DFT results

r²SCAN predicts that Y8PtAu2 [C2/m] has a mean Bader charge (Y) of 1.20 e, a mean Bader charge (Pt) of -3.41 e and a mean Bader charge (Au) of -3.08 e.
r²SCAN+U predicts that BaMnO3 [P63cm] has a mean Bader charge (Ba) of 1.65 e, a mean Bader charge (Mn) of 1.91 e and a mean Bader charge (O) of -1.18 e.
r²SCAN gives barium aluminum silicide (Ba3Al2Si3) [Cmcm] a mean Bader charge (Ba) of 1.15 e, a mean Bader charge (Al) of 1.33 e and a mean Bader charge (Si) of -2.04 e.
r²SCAN predicts that W3Mo [Fm-3m] has a mean Bader charge (W) of -0.06 e and a mean Bader charge (Mo) of 0.17 e.
r²SCAN+rVV10 predicts that copper scandium tin telluride (CuScSnTe3) [P21/m] has a mean Bader charge (Cu) of 0.17 e, a mean Bader charge (Sc) of 1.66 e, a mean Bader charge (Sn) of 0.83 e and a mean Bader charge (Te) of -0.89 e.
r²SCAN gives Ca3GaSn12 [P4/mmm] a mean Bader charge (Ca) of 1.33 e, a mean Bader charge (Ga) of 0.08 e and a mean Bader charge (Sn) of -0.34 e.
r²SCAN+rVV10 predicts that the Sr-In-Bi compound SrInBi4 [Cmcm] has a mean Bader charge (Sr) of 1.36 e, a mean Bader charge (In) of -0.02 e and a mean Bader charge (Bi) of -0.34 e.
r²SCAN+rVV10 gives the Ba-Sc-Bi compound Ba2ScBi2 [Ibam] a mean Bader charge (Ba) of 1.24 e, a mean Bader charge (Sc) of 1.28 e and a mean Bader charge (Bi) of -1.88 e.
r²SCAN+U predicts that cerium plutonium oxide (CePu2O6) [P-3m1] has a mean Bader charge (Ce) of 2.42 e, a mean Bader charge (Pu) of 2.52 e and a mean Bader charge (O) of -1.24 e.
r²SCAN predicts that hafnium carbide (Hf10C9) [C2/c] has a mean Bader charge (Hf) of 1.92 e and a mean Bader charge (C) of -2.13 e.
r²SCAN+rVV10 predicts that Al2S6SiSr [C2/c] has a mean Bader charge (Sr) of 1.60 e, a mean Bader charge (Al) of 2.36 e, a mean Bader charge (Si) of 2.68 e and a mean Bader charge (S) of -1.50 e.
r²SCAN gives the La-Ru-Cu-Zn compound La2RuCuZn [P21/m] a mean Bader charge (La) of 1.15 e, a mean Bader charge (Ru) of -1.25 e, a mean Bader charge (Cu) of -0.49 e and a mean Bader charge (Zn) of -0.56 e.
r²SCAN+rVV10 predicts that Cs2NaBP2 [C2/m] has a mean Bader charge (Cs) of 0.74 e, a mean Bader charge (Na) of 0.82 e, a mean Bader charge (B) of -1.07 e and a mean Bader charge (P) of -0.62 e.
r²SCAN predicts that NaIrO3 [Cmcm] has a mean Bader charge (Na) of 0.89 e, a mean Bader charge (Ir) of 1.99 e and a mean Bader charge (O) of -0.96 e.
r²SCAN gives the Sc-Pd-Cu compound Sc2Pd3Cu [P-3m1] a mean Bader charge (Sc) of 1.63 e, a mean Bader charge (Pd) of -1.07 e and a mean Bader charge (Cu) of -0.06 e.
r²SCAN+rVV10 predicts that At2Ra [Fm-3m] has a mean Bader charge (Ra) of 1.52 e and a mean Bader charge (At) of -0.76 e.